Formula & Method & Distance to the nearest H atom (at the easiest hop's saddle) [Å] & Height above the clean surface's outermost atom (at the easiest hop's saddle) [Å] & Bader charge (at the easiest hop's saddle) [e] & Magnitude of its Hirshfeld spin moment (at the easiest hop's saddle) [μB] \\
\hline
single Ta adatom on diamond(111) with one H on each top C atom & r2SCAN+rVV10 & 2.70 & 2.39 & 0.05 & 2.89 \\